Crystal, Space group, Functional, Result
ZnCdSb2Te4Cl2, C2/m, HSE06 hybrid DFT, crystallographic density Dx 5.359 g cm⁻³; mean nearest-neighbour (NN) spacing 2.757 Å; length of lattice vector a 14.75 Å; b-axis length 4.123 Å; unit-cell edge length c 10.23 Å; angle β between the conventional lattice vectors a and c 92.56 degrees
NaLiBeGeSe4, I-4, DFT (PBEsol), crystallographic density Dx 3.907 g cm⁻³; mean nearest-neighbour (NN) spacing 2.379 Å; length of lattice vector a 6.275 Å; unit-cell edge length c 9.229 Å; average bond length from Na to its 4 closest atoms 2.833 Å; average bond length from Li to its 4 closest atoms 2.642 Å
Ba2Sr4TiO8, I4/mmm, HSE06 hybrid DFT, crystallographic density Dx 4.938 g cm⁻³; mean nearest-neighbour (NN) spacing 2.315 Å; length of lattice vector a 7.223 Å; unit-cell edge length c 10.33 Å; average bond length from Sr to its 6 closest atoms 2.597 Å; average bond length from Ba to its 6 closest atoms 2.602 Å
Hf4NbMoC6, Amm2, r2SCAN meta-GGA, crystallographic density Dx 11.41 g cm⁻³; mean nearest-neighbour (NN) spacing 2.247 Å; length of lattice vector a 5.311 Å; b-axis length 9.614 Å; unit-cell edge length c 5.556 Å; average bond length from C to its 6 closest atoms 2.279 Å
Na4Lu4SeS7, R3m, HSE06 hybrid DFT, crystallographic density Dx 5.105 g cm⁻³; mean nearest-neighbour (NN) spacing 2.752 Å; length of lattice vector a 7.843 Å; unit-cell edge length c 20.06 Å; average bond length from Se to its 6 closest atoms 2.852 Å; average bond length from S to its 6 closest atoms 2.813 Å
Hf4Zr8Ag3Au, I4/mmm, r2SCAN meta-GGA, crystallographic density Dx 9.564 g cm⁻³; mean nearest-neighbour (NN) spacing 3.044 Å; length of lattice vector a 6.394 Å; unit-cell edge length c 16.69 Å; average bond length from Ag to its 12 closest atoms 3.081 Å; average bond length from Au to its 12 closest atoms 3.075 Å
Y2Mn2ReNiSi4, I-4, r2SCAN meta-GGA, crystallographic density Dx 6.571 g cm⁻³; mean nearest-neighbour (NN) spacing 2.527 Å; length of lattice vector a 5.622 Å; unit-cell edge length c 20.63 Å; average bond length from Mn to its 4 closest atoms 2.431 Å; average bond length from Re to its 4 closest atoms 2.387 Å
Ga4Al2PSb5, R3, HSE06 hybrid DFT, crystallographic density Dx 4.909 g cm⁻³; mean nearest-neighbour (NN) spacing 2.543 Å; length of lattice vector a 7.363 Å; unit-cell edge length c 21.02 Å; average bond length from Sb to its 4 closest atoms 2.653 Å
MoWSb3, Cm, r2SCAN meta-GGA, crystallographic density Dx 10.05 g cm⁻³; mean nearest-neighbour (NN) spacing 2.724 Å; length of lattice vector a 14.63 Å; b-axis length 3.409 Å; unit-cell edge length c 10.51 Å; angle β between the conventional lattice vectors a and c 125.5 degrees
Ba4Pd4Li3AgZn4, R3m, r2SCAN meta-GGA, crystallographic density Dx 5.764 g cm⁻³; mean nearest-neighbour (NN) spacing 2.740 Å; length of lattice vector a 9.009 Å; unit-cell edge length c 16.79 Å; average bond length from Ag to its 6 closest atoms 2.758 Å; average bond length from Li to its 6 closest atoms 2.675 Å
Sc6Ge2N, Fm-3m, r2SCAN meta-GGA, crystallographic density Dx 4.283 g cm⁻³; mean nearest-neighbour (NN) spacing 2.366 Å; length of lattice vector a 8.730 Å; average bond length from Ge to its 12 closest atoms 3.087 Å
ZrTaNi4, F-43m, DFT (PBEsol), crystallographic density Dx 10.80 g cm⁻³; mean nearest-neighbour (NN) spacing 2.531 Å; length of lattice vector a 6.782 Å; average bond length from Ni to its 6 closest atoms 2.398 Å